* ordered Sn<sub>0.5625</sub>Si<sub>0.4375</sub> [P3m1, No. 156], external pressure of 2 GPa: DFT-r2SCAN volume 27.2 Å³/atom